First-principles data

With PBEsol, we obtain for a neutral Ta vacancy (site 1 of 2) in Ta3TiC4 (space group Cmmm) (32-atom cell) a density of states within about 0.4 eV of the Fermi energy of 0.245 states/eV per atom.
Calculations on the neutral In_Co defect in shandite Co3In2S2 (28-atom cell) with r2SCAN yield a density of states within about 0.4 eV of the Fermi energy of 0.442 states/eV per atom.
Calculations on the Nb_Ti defect in TiSnS4 (space group P2/m) (1 in 4) with PBE+D3(BJ) yield a density of states within about 0.4 eV of the Fermi energy of 0.211 states/eV per atom.
Calculations on CsCl-type YZn with PBE yield a density of states within about 0.4 eV of the Fermi energy of 0.918 states/eV per atom, an unscreened plasma energy averaged over polarisation directions of 4.164 eV and a direction-averaged ρλ of 10.66 10⁻¹⁶ Ω m².
Calculations on the Ga_Si defect in Mo5B2Si (space group Fmmm) (1 in 4) with r2SCAN yield a density of states within about 0.4 eV of the Fermi energy of 0.575 states/eV per atom.
Calculations on the S_N defect (site 2 of 5) in ordered Ta0.6Nb0.4N (space group Amm2) (10% S) with PBEsol yield a density of states within about 0.4 eV of the Fermi energy of 0.142 states/eV per atom.
Calculations on Fe2AlO4 spinel (space group Fd-3m) with PBEsol (remark: doubtful) yield a density of states within about 0.4 eV of the Fermi energy of 0.456 states/eV per atom and a spin polarisation of the electronic states near the Fermi level of -65.21 %.
Calculations on La3Si2 (space group P4/mbm) with PBE yield a density of states within about 0.4 eV of the Fermi energy of 1.047 states/eV per atom.